Simulation summary

When Ca3GeO5 [#140] is calculated with rigid-ion Morse (force field), the bulk modulus K is 85 GPa.
When Ge3O4 [#55] is calculated with PBEsol, the cell volume per atom is 13 Å^3/atom.
Experiment gives unstrained GaAgS2 (I-42d) a shear modulus of 19 GPa and a Young's modulus of 52 GPa. We ran r2SCAN on GaAgS2 [#115] (same cell size and shape as AgGaSe2) and found that its G_VRH is 21.94 GPa, its Young's modulus E in the Hill approximation is 53.59 GPa, its C11 is 73.77 GPa, its C12 is 2.59 GPa and its C13 is 20.24 GPa.
We ran HSE06+D3(BJ) on C3H9In [#86] (at p = 3 GPa) and found that its calculated E_g^dir is 5.219 eV.
We ran HSE06 on Au2Ba2STeF2 [#99] and found that its calculated E_g^dir is 1.443 eV.
We ran PBEsol on CoVSi [#189] (same cell size and shape as MnCoSi) and found that its magnetic moment is 0.0 μ_B/atom.
As measured, In2O3 (bixbyite, Ia-3) has a band gap of 2.9 eV. We ran WC on Rh2O3(II)-type In2O3 and found that its calculated band gap is 0.9 eV.
We ran HSE06 on GaIn3AlN5 [R3m] (-2.25% uniaxial strain along [11-20], other dimensions held) and found that its avg. NN distance r_NN is 2.002 angstrom, its min. Ga–1NN distance is 1.911 angstrom and its distance from Ga to its farthest first-shell neighbor is 2.031 angstrom.
When InTeS [#14] is calculated with PBEsol, the enthalpy of formation is -0.4 eV per atom.
When LiAgTlAlS4 [I-4] is calculated with PET-OMat-S (machine-learned potential), the enthalpy of formation is -0.7 eV per atom.
When AlGa2Te4 [#39] is calculated with PET-OMat-S (machine-learned potential), the polycrystalline shear wave velocity is 1.446 km s⁻¹ and the Debye temperature derived from elastic moduli is 149.2 K.
When BiAuCs2 [#63] is calculated with GW (G₀W₀@PBEsol), the calculated E_g^dir is 1.434 eV.
When UCsO3Br [#11] (+3% strain applied along the [010] axis) is calculated with r2SCAN, the strain energy E_s is 5.000 meV per atom and the uniaxial stress (tension positive) is 2.129 GPa.
When Pd5AuCu8 [Amm2] (at 5 GPa) is calculated with MACE-MPA-0 (machine-learned potential), the cell volume per atom is 13 Å^3/atom.
We ran RPA@r2SCAN on Pd7Ta [#225] and found that its enthalpy of formation is -0.3 eV per atom.
When InCu6La2 [#164] is calculated with PET-MAD-S 1.6 (machine-learned potential), the enthalpy of formation is -0.2 eV per atom.
We ran MACE-MPA-0 (machine-learned potential) on Al4NiCoRu2 [#123] and found that its enthalpy of formation is -0.7 eV per atom.
When BaRuGeO6 [P312] is calculated with SevenNet-l3i5 (machine-learned potential), the G_VRH is 31.20 GPa, the Young's modulus E in the Hill approximation is 83.13 GPa, the C11 is 170.3 GPa, the C12 is 94.26 GPa, the C13 is 44.38 GPa and the C33 is 94.05 GPa.
When Al5Ag3PtIr [#99] is calculated with HSE06 (remark: doubtful: it includes the strain energy of another functional's geometry), the enthalpy of formation is -0.4 eV per atom.
We ran mBJ on AlGa2P3 [#8] and found that its harmonic average of the effective mass of holes over crystal directions is 0.324 m_0.
We ran r2SCAN on PtTlAsO6 [#149] and found that its cell volume per atom is 12 Å^3/atom.
We ran GW (G₀W₀@r2SCAN) on Ca2HfTiO6 [I4/m] (at 1.5 GPa) and found that its calculated E_g^dir is 4.941 eV.
When Bi2ZnZr6 [#189] is calculated with r2SCAN, the average DOS within approximately ±0.2 eV of the Fermi level is 0.508 states/eV per atom, the G_VRH is 58.61 GPa, the Young's modulus E in the Hill approximation is 148.8 GPa, the C11 is 191.2 GPa, the C12 is 77.45 GPa and the C13 is 72.33 GPa.
Experiment gives unstrained NbC0.5 (alloy, orthorhombic) a band gap of 0 eV (a metal, no gap). We ran PBEsol+DMFT on beta-Nb2C [#162] (-3% strain applied along the [11-20] axis) and found that its calculated band gap is 0.0 eV.